First-principles data

Within r2SCAN, rhombohedral Hf5Ga2C3 (space group R-3m) (-1.6% biaxial strain in the (10-10) plane) is found to have a near-Fermi-level density of states (DOS, window half-width ≈ 0.2 eV) of 0.238 states/eV per atom, a total energy per atom referenced to zero strain of 9.331 meV atom⁻¹ and an average of the two in-plane principal stresses (tension taken as positive) of -6.105 GPa.
Within HSE06, tetragonal MgSiBi2 (space group P4/mmm) is found to have a near-Fermi-level density of states (DOS, window half-width ≈ 0.2 eV) of 0.426 states/eV per atom and a Fermi-surface average of vF of 10.56 10⁵ m/s.
Within WC, tetragonal CoPt2Pd (space group P4/mmm) (on the lattice of CoPt2Ni) is found to have a near-Fermi-level density of states (DOS, window half-width ≈ 0.2 eV) of 1.147 states/eV per atom, a Fermi-surface average of vF of 3.734 10⁵ m/s, a spin polarization around the Fermi energy of -11.03 %, a largest on-site spin moment of 1.835 Bohr magnetons and an orbital contribution to the magnetic moment of the most magnetic element of 0.049 Bohr magnetons.
tetragonal ZrCo4Al5 (space group P4/mmm) was studied in LAK, where its near-Fermi-level density of states (DOS, window half-width ≈ 0.2 eV) equals 0.340 states/eV per atom.
Within r2SCAN, Ir2Rh3Ag (space group P3m1) (-0.75% uniaxial strain along [0001]) is found to have a near-Fermi-level density of states (DOS, window half-width ≈ 0.2 eV) of 1.213 states/eV per atom, a total energy per atom referenced to zero strain of 0.745 meV atom⁻¹ and a uniaxial stress (+ tensile, − compressive) of -2.261 GPa.
hexagonal LaCuGa (space group P63/mmc) was studied in r2SCAN (remark: doubtful: it relaxed to a cell whose proportions differ from the given one's by over 8%), where its near-Fermi-level density of states (DOS, window half-width ≈ 0.2 eV) equals 1.060 states/eV per atom, its G_Hill equals 16.77 GPa, its modulus of elasticity (Hill average) equals 46.54 GPa, its C11 equals 108.9 GPa, its C12 equals 62.10 GPa and its C13 equals 59.70 GPa.
Within SG4, hexagonal Mg4PtPdGe2 (space group P-6m2) is found to have a near-Fermi-level density of states (DOS, window half-width ≈ 0.2 eV) of 0.239 states/eV per atom.
Pb2IrO4 (space group I4/mmm) was studied in PBEsol, where its near-Fermi-level density of states (DOS, window half-width ≈ 0.2 eV) equals 0.512 states/eV per atom.
Within GFN1-xTB (tight binding), monoclinic Zr3S3Se2Te (space group Cm) (-3% biaxial strain in the (001) plane) is found to have a near-Fermi-level density of states (DOS, window half-width ≈ 0.2 eV) of 0.882 states/eV per atom.
trigonal Si2Te3 (space group P-31m) (+1.5% shear strain between [1-100] and [11-20]) was studied in OFR2, where its near-Fermi-level density of states (DOS, window half-width ≈ 0.2 eV) equals 0.372 states/eV per atom.
Within LDA, Mo2Ga2C (space group P63/mmc) (-0.8% uniaxial strain along [0001]) is found to have a near-Fermi-level density of states (DOS, window half-width ≈ 0.2 eV) of 0.424 states/eV per atom.
Within PBEsol, LuPt2Al2 (space group P4/nmm) (-1% uniaxial strain along [110]) is found to have a near-Fermi-level density of states (DOS, window half-width ≈ 0.2 eV) of 0.453 states/eV per atom, a total energy per atom referenced to zero strain of 0.868 meV atom⁻¹ and a uniaxial stress (+ tensile, − compressive) of -1.621 GPa.
Within LDA+SOC, trigonal Fe5Ge (space group P-3m1) is found to have a near-Fermi-level density of states (DOS, window half-width ≈ 0.2 eV) of 0.921 states/eV per atom, a largest on-site spin moment of 2.375 Bohr magnetons and a magnitude of the largest atomic orbital magnetic moment of 0.060 Bohr magnetons.
Within M06-SX, rock-salt YSe (-1.6% uniaxial strain along [001]) is found to have a near-Fermi-level density of states (DOS, window half-width ≈ 0.2 eV) of 0.390 states/eV per atom, a Fermi-surface average of vF of 10.79 10⁵ m/s, a total energy per atom referenced to zero strain of 4.219 meV atom⁻¹ and a uniaxial stress (+ tensile, − compressive) of -3.544 GPa.
Within PBEsol, cubic PdPt3In4 (space group Im-3m) (+0.75% uniaxial strain along [110]) is found to have a near-Fermi-level density of states (DOS, window half-width ≈ 0.2 eV) of 0.349 states/eV per atom, a total energy per atom referenced to zero strain of 0.142 meV atom⁻¹ and a uniaxial stress (+ tensile, − compressive) of 0.331 GPa.
Within r2SCAN, hexagonal RbKHgSb (space group P-6m2) is found to have a near-Fermi-level density of states (DOS, window half-width ≈ 0.2 eV) of 0.530 states/eV per atom.
rhombohedral Fe2Se3 (space group R-3c) was studied in PBEsol, where its near-Fermi-level density of states (DOS, window half-width ≈ 0.2 eV) equals 0.661 states/eV per atom.
tetragonal Ta3Pd2 (space group I4/mmm) (+3% biaxial strain in the (100) plane, other dimensions held) was studied in LAK, where its near-Fermi-level density of states (DOS, window half-width ≈ 0.2 eV) equals 0.694 states/eV per atom.
Within PBEsol, orthorhombic Ba3BiAs4 (space group Immm) (+2.25% uniaxial strain along [001]) (remark: doubtful) is found to have a near-Fermi-level density of states (DOS, window half-width ≈ 0.2 eV) of 0.350 states/eV per atom.
tetragonal BaLuMn2O6 (space group P4/mmm) was studied in PBEsol, where its near-Fermi-level density of states (DOS, window half-width ≈ 0.2 eV) equals 0.158 states/eV per atom, its spin polarization around the Fermi energy equals 45.55 %, its largest on-site spin moment equals 3.099 Bohr magnetons, its G_Hill equals 99.23 GPa, its modulus of elasticity (Hill average) equals 251.0 GPa and its C11 equals 300.7 GPa.
Within LDA, trigonal PbFe2Cl6 (space group P-31m) is found to have a near-Fermi-level density of states (DOS, window half-width ≈ 0.2 eV) of 1.305 states/eV per atom, a spin polarization around the Fermi energy of -100 % and a largest on-site spin moment of 3.363 Bohr magnetons.
Within r2SCAN, Au2Pt7 (space group P-31m) is found to have a near-Fermi-level density of states (DOS, window half-width ≈ 0.2 eV) of 1.230 states/eV per atom.
Within PBEsol, V7Ru (space group I4/mmm) (-4.5% uniaxial strain along [001], other dimensions held) is found to have a near-Fermi-level density of states (DOS, window half-width ≈ 0.2 eV) of 0.934 states/eV per atom, a total energy per atom referenced to zero strain of 29.71 meV atom⁻¹ and a uniaxial stress (+ tensile, − compressive) of -17.90 GPa.
Within LDA, tetragonal I (space group I4/mmm) is found to have a near-Fermi-level density of states (DOS, window half-width ≈ 0.2 eV) of 0.440 states/eV per atom.